DFT results

monoclinic HfO2, complex formed by an Al substitutional on Hf and a Si substitutional on Hf (AlHf–SiHf), charge 0, spin 1/2, about C1 symmetry, nucleus: Hf with 7 O at 2.05 to 2.20 Å, 2.2 Å from the atom with the most spin by DD-PBE0 on HSE06 geometries (remark: a lower, rearranged state exists; the isotropic part lacks core polarization) => A_iso(¹⁷⁷Hf) -17.7 MHz, ¹⁷⁷Hf dipolar HFC A_dip (A∥ = A_iso + 2A_dip) -0.92 MHz